AgAlSe2 (Pm) by PBE (remark: doubtful: the average over energy may be far from the value at the Fermi level itself, and can even change the other way) -> density of states within about 0.4 eV of the Fermi energy 0.390 states/eV per atom
Ag2RbCsF6 (No. 97) by revTPSS -> density of states within about 0.4 eV of the Fermi energy 0.255 states/eV per atom
MnFe7B4 (Cmm2) by PBEsol -> density of states within about 0.4 eV of the Fermi energy 0.933 states/eV per atom, spin polarization near EF 2.04 %, maximum site-projected spin moment 1.719 μ_B
Si7Ge3Sn4 (No. 160), ε_biax = +3% in the (10-10) plane by PBEsol -> density of states within about 0.4 eV of the Fermi energy 0.161 states/eV per atom, E_strain 16.85 meV per atom, mean in-plane normal stress in the tension-positive convention 3.551 GPa
Co2Si-type Ni2Ge by PBEsol -> density of states within about 0.4 eV of the Fermi energy 0.496 states/eV per atom
Ce (No. 229) by SCAN -> density of states within about 0.4 eV of the Fermi energy 3.427 states/eV per atom
Ni3Co2Si10 (No. 139), under biaxial strain of -4.5% in the (001) plane, other dimensions fixed by PBE -> density of states within about 0.4 eV of the Fermi energy 0.160 states/eV per atom
TiTa2IrCo8 (Cm) by r2SCAN -> density of states within about 0.4 eV of the Fermi energy 1.015 states/eV per atom
Pd3Ca2SrO6 (No. 10), lattice parameters set to SrCa2Cu3O6 values by r2SCAN -> density of states within about 0.4 eV of the Fermi energy 0.229 states/eV per atom
PtNi4 (C2/m), spins ferromagnetic by PBEsol -> density of states within about 0.4 eV of the Fermi energy 1.503 states/eV per atom, spin polarization near EF -56.85 %, maximum site-projected spin moment 0.654 μ_B
WRuIr2O8 (Cmmm), -1% biaxial strain in the (010) plane by r2SCAN -> density of states within about 0.4 eV of the Fermi energy 0.322 states/eV per atom
MoZrCS (No. 186), 100% unlike-species pairs, P3m1 ordering by PBE -> density of states within about 0.4 eV of the Fermi energy 0.494 states/eV per atom
Al5W2N7 (No. 187) by r2SCAN -> density of states within about 0.4 eV of the Fermi energy 0.203 states/eV per atom
Ga4AgAu (No. 31) by r2SCAN -> density of states within about 0.4 eV of the Fermi energy 0.305 states/eV per atom
Al3In2CuO8 (No. 8) by LDA (remark: doubtful) -> density of states within about 0.4 eV of the Fermi energy 0.104 states/eV per atom
PtRuMn2As2 (No. 31), lattice parameters set to Mn2RuPtP2 values by PBEsol -> density of states within about 0.4 eV of the Fermi energy 0.469 states/eV per atom, spin polarization near EF -20.73 %, maximum site-projected spin moment 2.905 μ_B